When lateral Si diffusion within the coincidence-lattice interface of Ir(111) on Ti-terminated TiN(111) (surface cell ratio 16:13, misorientation 13.9°, ε1 = 0.8% and ε2 = 0.8% in TiN) is calculated with RPBE (remark: the same calculation in r2SCAN missed its lab check; an idealized interface), the relative stability of substitutional Si (energy above the lowest-energy Si state there) is 0.00 eV.